{"formula": "amorphous SiO2 surface bearing 4.1 OH groups per nm²", "case": "reaction [C4H7O2]* + MoCl5 → Cl* + [C4H7O2]MoCl4 at a full inhibitor layer of butanoic acid (bound by nPrCOOH + OH* → C4H7O2* + H2O; 3.4 per nm²), 1.45 nm² supercell", "xc": "r²SCAN+rVV10", "remark": "an unconfirmed saddle; one patch of a glass that a learned potential made; the slab has a lower form", "transition-state Bader charge of the reacting Si atom [e]": 3.27, "transition-state Bader charge of the reacting O atom [e]": -1.29, "transition-state Bader charge of the reacting Mo atom [e]": 2.17, "transition-state Bader charge of the reacting Cl atom [e]": -0.61}
{"formula": "amorphous Si3N4 with 4.3 NH2 and 4.3 NH per nm²", "case": "reaction [C2H2N3]* + Hf(NMe2)4 → NMe2* + [C2H2N3]Hf(NMe2)3 (Hf(NMe2)4 = tetrakis(dimethylamido)hafnium) at a full inhibitor layer of 1,2,4-triazole (bound by triazole + NH2* → C2H2N3* + NH3; 3.4 per nm²), less one molecule per cell,, 1.16 nm² cell", "xc": "r²SCAN+rVV10", "remark": "one patch of a glass that a learned potential made; the slab has a lower form", "transition-state Bader charge of the reacting Si atom [e]": 3.04, "transition-state Bader charge of the reacting Hf atom [e]": 2.46}